Simulation summary

According to PBE0-D3(BJ)//ωB97X-D3(BJ), the SiH₃⁻ + Se(SiH₃) fragmentation channel in DEA to gaseous Se(SiH₃)₂ (remark: not checked against measurements) has a thermochemical threshold energy at 0 K of 1.90 eV.